Calculated properties

Within GGA-PBEsol, TiPt3Si3Ge (Pm) (-1% uniaxial strain along [010]) is found to have a volume per atom of 15 Å3/atom.

Within r2SCAN+D3(BJ), monoclinic Mo4SSeTe6 (#6) (+1% [010] uniaxial strain) is found to have a lattice parameter a of 5.974 Å, a b-axis length of 3.491 Å, a unit cell dimension c of 13.71 Å, a density of 7.318 g/cc, a ⟨d_NN⟩ of 2.626 Å and a minimum first-shell distance around Mo of 2.429 Å.